DFT results

We ran r2SCAN-D4 on Cu on framework B in siliceous CHA zeolite with 3 Ge and found that its magnitude of the N₂ adsorption energy is 71.4 kJ/mol, its magnitude of the CO₂ adsorption energy is 43.4 kJ/mol, its ρ_calc is 1.97 g/cc and its diameter of the largest sphere that can pass through the pores is 3.2 Å.
We ran r2SCAN on PbBiF5 [Pm] and found that its total magnetic moment per atom is 0.00 μ_B/atom.
We ran r2SCAN+rVV10 on a (0001) slab of MgAl₂Se₄ [R3̄m, No. 166] and found that its surface energy per unit area is 0.11 J/m^2.
When GdMo₂SbO₉ [C2/c, No. 15] is calculated with r2SCAN (remark: the magnetic order is undecided), the total magnetic moment per atom is 0.54 μ_B/atom.
When the dimer configuration with oxygen bridging F–Si on the left and Si(NH)–H on the right is calculated with PBE, the strain and steric energy penalty is 0.85 eV per dimer.
We ran our DFT code (r2SCAN) on aluminum-doped 4H-SiC with a doping concentration of 10^18.4 cm⁻³, annealed at 2050 °C after growth at 2050 °C, an anion share of 1 and a hydrogen pressure of 10^−1 bar (remark: hydrogen from H2 or its compound with the anion, whichever gives it the lower chemical potential) and found that its log10 p (cm^-3) is 17.75, its acceptor energy level is 0.160 eV and its dopant supersaturation is -1.64 eV.
When Pd₂ZrAl [P6₃/mmc, No. 194] is calculated with r2SCAN, the total magnetic moment per atom is 0.00 μ_B/atom.
We ran Quantum ESPRESSO (PBE, charged gate) on F|Si1Ge1Si1|H at +0.5% strain with 25×10¹² holes per cm² and found that its Stark shift of the band gap is -15 meV, its gate bias (V_G) is -3.88 V and its gate-stack CET is 1.81 nm.
When a (010) slab of BaPd₂Si [Cmcm, No. 63] is calculated with r2SCAN, the surface energy per unit area is 0.79 J/m^2.
We ran embedded-cluster CASCI(3,5) on r2SCAN orbitals on Cr³⁺ in Cs₂LiInF₆ and found that its ⁴A_2g → ²E_g excitation energy is 1.953 eV, its Stokes shift ΔE_S(⁴T_2) is 0.387 eV and its emission energy is 1.325 eV.
When LuTaOs2 [Fm-3m] is calculated with r2SCAN, the calculated E_g is 0.00 eV.
When Cu2ZrTe3 [C2/m] is calculated with r2SCAN+rVV10, the minimum site-exchange energy of two unlike atoms is 2.01 eV.